compound; theory; result
CH2CHCCH adsorbed on the Ir(211) surface; rev-vdW-DF2; "nearest-neighbour C_ads–Ir_surf distance 2.05 angstrom; internal C-H bond length of the adsorbate 1.10 angstrom; longest C-C bond length in the adsorbate 1.49 angstrom"
CH3NCH2 adsorbed on Si-terminated IrSi(011) (axes b < a < c); rev-vdW-DF2; "nearest-neighbour C_ads–Ir_surf distance 2.17 angstrom; nearest-neighbour N_ads–Si_surf distance 1.72 angstrom; longest carbon-hydrogen bond length in the adsorbate 1.12 angstrom; internal C-N bond length of the adsorbate 1.45 angstrom"
CH3C(CH)CH2 adsorbed on Al/Ir-terminated IrAl(110); rev-vdW-DF2; "nearest-neighbour C_ads–Ir_surf distance 2.09 angstrom; nearest-neighbour C_ads–Al_surf distance 2.29 angstrom; longest C-C bond length in the adsorbate 1.50 angstrom"